DFT results

r2SCAN run on YCu4P2 (P42/mnm) finished: avg. Bader charge (Y) = 1.74 e, avg. Bader charge (Cu) = 0.11 e, avg. Bader charge (P) = -1.08 e
r2SCAN run on Rh5Pd (Cmmm) finished: avg. Bader charge (Rh) = 0.02 e, avg. Bader charge (Pd) = -0.09 e
r2SCAN run on CaYRhPt (P4mm) finished: avg. Bader charge (Ca) = 1.34 e, avg. Bader charge (Y) = 1.67 e, avg. Bader charge (Rh) = -1.46 e, avg. Bader charge (Pt) = -1.55 e
r2SCAN run on Hf3Pd12Zn (P4/mmm) finished: avg. Bader charge (Hf) = 1.85 e, avg. Bader charge (Pd) = -0.50 e, avg. Bader charge (Zn) = 0.52 e
r2SCAN run on NiCo2Se4 (Fd-3m) finished: avg. Bader charge (Ni) = 0.36 e, avg. Bader charge (Co) = 0.54 e, avg. Bader charge (Se) = -0.36 e
r2SCAN run on Ba2Pd6GeB (R-3m) finished: avg. Bader charge (Ba) = 1.27 e, avg. Bader charge (Pd) = -0.42 e, avg. Bader charge (Ge) = -0.09 e, avg. Bader charge (B) = 0.05 e
r2SCAN run on Y8CuSe4S3 (R-3m) finished: avg. Bader charge (Y) = 1.71 e, avg. Bader charge (Cu) = -2.25 e, avg. Bader charge (Se) = -1.56 e, avg. Bader charge (S) = -1.72 e
r2SCAN run on Ni2RhCu5 (Pbam) finished: avg. Bader charge (Ni) = 0.00 e, avg. Bader charge (Rh) = -0.35 e, avg. Bader charge (Cu) = 0.07 e
r2SCAN run on NiIrZnIn (F-43m) finished: avg. Bader charge (Ni) = -0.05 e, avg. Bader charge (Ir) = -1.12 e, avg. Bader charge (Zn) = 0.46 e, avg. Bader charge (In) = 0.71 e
r²SCAN+U run on Ag2MgCoF6 (P21/c) finished: avg. Bader charge (Ag) = 0.79 e, avg. Bader charge (Mg) = 1.79 e, avg. Bader charge (Co) = 1.55 e, avg. Bader charge (F) = -0.82 e
r2SCAN run on HfNbZn (Amm2) finished: avg. Bader charge (Hf) = 0.96 e, avg. Bader charge (Nb) = -0.05 e, avg. Bader charge (Zn) = -0.91 e
r2SCAN run on CaPd2Ge (Pnma) finished: avg. Bader charge (Ca) = 1.40 e, avg. Bader charge (Pd) = -0.66 e, avg. Bader charge (Ge) = -0.09 e